Simulation summary

| compound | symmetry | case | theory | remark | result |
|---|---|---|---|---|---|
| rutile TiO2 | P42/mnm | Au on Ti's site, net spin 0 μB at charge -1 and 1 μB at charge -2 | r2SCAN meta-GGA | depends on the cell's size; the host also self-traps holes; a lower state was found; such energies were too low in their lab check | vertical emission energy for radiative capture of a hole by the defect in charge state -2 0.75 eV |
| N2 adsorbed on Mo(110) precovered with 2.3 acac per nm² | - | 1.75 nm² cell, acac: acetylacetonate | rev-vdW-DF2 | the layer rearranges into a higher form than its reference, and a lower one may exist; the layer has a lower arrangement that the search missed | net Bader charge of the adsorbate -1.43 e; work function change upon adsorption, ΔΦ -0.02 eV; maximum harmonic vibrational wavenumber of the adsorbate 1089 cm^-1 |
| Si0.5Ge0.5(100)-(2×1), with one H on each dimer atom, then modified (H replaced by Cl: 4.9 per nm²) | - | recoil ejection of GeCl from the surface, kick along the outward normal to the group GeCl as a whole, which has 2 Ge-Si and 1 Ge-Ge bonds to the surface and whose Ge lies 2.10 Å below the highest atom, 1.22 nm² cell at 0 K | r2SCAN+rVV10 on r2SCAN geometries | not checked against measurements | energy to remove a neutral GeCl fragment to infinity without any relaxation 5.49 eV |
| a-In–Ga–Zn–O with cation ratio In:Ga:Zn = 2:3:1 | - | Ga atom (bonded to 4 O at 1.82 to 1.91 Å) (the lower in coupling of 2 such), quenched, defect-free, sample ID 7 | HSE06 on r2SCAN geometries | such values missed their lab check; a learned potential made the glass | ⁷¹Ga NMR quadrupolar coupling parameter C_Q -12.8 MHz |
| Ga-Zn-O in the amorphous phase (Ga:Zn at. ratio 1:1) | - | O atom (bonded to 1 Ga and 2 Zn; 3.70 Å from the defect) at an O vacancy holding one H (charge +1; as H on metal; the missing O was bonded to 1 Ga and 3 Zn; nearest metals Zn at 2.0 Å, Zn at 2.0 Å, Ga at 2.1 Å, Zn at 2.1 Å and Ga at 3.2 Å) | r2SCAN meta-GGA | not checked against measurements; a learned potential made the glass; without the cell's charged background, about 0.2 eV higher per unit of positive charge; with the core hole its sign may differ | initial-state O 1s binding energy relative to the average for oxygen in the defect-free film -0.69 eV; ΔEB(O 1s, initial state) with respect to the same site in the defect-free cell -0.02 eV |
| reduced-density amorphous InGaZnO4 (ρ = 5.24 g cm⁻³) | - | O atom (neighbours Ga at 1.83 Å (which has 4 O), In at 1.99 Å (4 O), Zn at 2.04 Å (4 O); 2.85 Å from the defect) at an O vacancy (charge 0; the missing O was bonded to 2 In and 1 Zn; nearest metals In at 1.8 Å, Zn at 2.1 Å, In at 2.5 Å, Ga at 3.1 Å and Ga at 3.6 Å), 1 eV line broadening, absolute energy scale set by the measured peak of ZnO | r2SCAN with half a core hole | not checked against measurements; a learned potential made the glass | X-ray absorption cross-section σ at O K-edge peak 1 of 4 0.48 Mb; X-ray absorption cross-section σ at the 2nd of 4 O K-edge peaks 1.07 Mb; O K-edge NEXAFS cross section at the 3rd of 4 maxima 0.80 Mb; absolute height of the 4th of 4 oxygen K-edge XAS peaks 0.75 Mb |
| fluorine-doped TiO2 in the anatase (I41/amd) structure (F on 3.12% of O sites, 1.8×10²¹ F atoms per cm³) | - | periodically doped with neutral impurities, r2SCAN cell parameters from before doping, excluding SOC | TASK on r2SCAN geometries | not checked against measurements | no. of mobile electrons per dopant atom 1 |
| reaction [Fe(C2O4)(H2O)4] + C2O4²⁻ ⇌ [Fe(C2O4)2(H2O)2]²⁻ + 2 H2O in aqueous solution | - | ligand, in any protonation state: oxalate | PBE0-D3(BJ)/SMD//B3LYP-D4 with 12 explicit outer waters | the same calculation in ωB97M-V/SMD missed its lab check; the method's mean absolute error on like measurements is 3.3 log units | common logarithm of the equilibrium binding constant at 25 °C 4.0 |
| a-In–Ga–Zn–O with cation ratio In:Ga:Zn = 1:1:2 | - | Ga atom (bonded to 4 O at 1.85 to 1.91 Å), quenched, defect-free, sample ID 7 | HSE06 on r2SCAN geometries | such values missed their lab check; a learned potential made the glass | ⁷¹Ga NMR quadrupolar coupling parameter C_Q 11.7 MHz |
| bare monoclinic ZrO2(-111) | - | Cl atom (bonded to Si; 3.8 Å above the adsorbate-free surface's top heavy atom) of intact adsorbed SiCl4, coverage 0.75 per nm² | HSE06 ΔSCF on r2SCAN+rVV10 geometries | not checked against measurements; at best metastable, as a reacted form is lower | Cl 2p3/2 binding energy shift relative to Cl bonded to Si in gas-phase SiCl4 -3.08 eV |
| aqueous reaction of H3PO4 with TaO(OH)2-NHTaO(OH)2 (a model cluster for the oxidised surface of tantalum nitride) that breaks the Ta–N bond | - | 3 extra explicit H2O, [etchant] = 1 M, incoming ligand coordinates to the metal first | ωB97M-V/C-PCM//B3LYP-D4 | this method missed its lab check; another path, with a much lower barrier, may be taken instead; rough, as its top isn't a saddle; the metal has fewer neighbors than in many solids, so may react far more easily than its film; the metal may hold too few waters; ωB97M-V's barriers on metals are below measured ones; forms with a further bridge, which can be much lower, were left out | Gibbs free energy of activation ΔG‡ at 25 °C for the greatest climb from the reactants or any previously reached minimum 55.9 kJ mol⁻¹; log10(k_Eyring/s⁻¹) per bond at 25 °C with 1 mol/L etchant 3.0 |
| alpha-quartz SiO2 | P3221 | substitutional As impurity at the Si site complexed with a substitutional Hf impurity at the Si site, global-minimum configuration found for each charge state | DD-r2SCAN | not checked against measurements | relaxation volume at charge +1, Fermi level at the top of the valence band 17.3 Å3; relaxation volume in charge state +1 with the Fermi level at the conduction band minimum 37.9 Å3; dE_f/dε_∥ ((001) biaxial strain, tension positive, charge state +1, EF = E_VBM) -63 meV/%; strain sensitivity of the defect formation energy under [100] uniaxial tensile stress, signed minimum over orientations (q = +1, Fermi level at VBM) -67 meV/%; maximum strain derivative of the defect formation energy over orientations, uniaxial tension along [100], charge state +1, Fermi level at the VBM 45 meV/% |
| N(CH3)2 on NbSi2(10-12) with Si termination and an C precoverage of 5.9 per nm² | - | slab area 1.53 × 10⁻¹⁴ cm² per cell | rev-vdW-DF2 | this method missed its lab check on clean surfaces; the surface itself rearranges; the layer rearranges into a lower form than its reference; the search may have missed a lower arrangement of the layer; the layer is metastable | ΔE_form with CH4, NH3 and H2 gases as the energy reference 1.23 eV; weakening of adsorption relative to the clean surface (positive if weaker) 0.68 eV |
| In-Ga-O in the amorphous phase (In:Ga at. ratio 1:5) | - | O atom (bonded to 2 In and 1 Ga at 1.84 to 2.17 Å), quenched, defect-free, sample ID 5 | r2SCAN meta-GGA | such values missed their lab check; a learned potential made the glass | C_Q(¹⁷O) -3.16 MHz; η (EFG) 0.75 |
| wurtzite AlN | P63mc | substitutional Y impurity at the Al site complexed with a native N interstitial, charge +3, atom: Al with 6 N at 1.82 to 2.33 Å and 1 Al at 2.63 Å, 2.3 Å from the defect | r2SCAN ΔSCF | such values missed their lab check, which had only other elements; an unsure alignment | ΔBE(Al 2p) vs. defect-free bulk 1.98 eV; Al 2p BE shift due to initial-state effects, relative to the perfect lattice 2.06 eV |
| wurtzite GaN | P63mc | Ca on Ga's site next to Ge on Ga's site, charge +1, spin 1/2, about C1 symmetry, nucleus: Ga with 4 N at 1.92 to 1.96 Å, 1.96 Å from the atom with the most spin, the lower in isotropic coupling's size of 2 such | PBEsol on HSE06 geometries | - | ⁶⁹Ga nuclear quadrupole coupling eQV_zz/h 13.7 MHz; integrated spin magnetization in the atom's Voronoi volume -0.002 electrons |